DFT results

compound  space group  method  remark  highest Γ-point phonon frequency [cm^-1]
Ba2SrZn3In9  #42  PET-MAD-S 1.6 (machine-learned potential)  without LO-TO splitting  193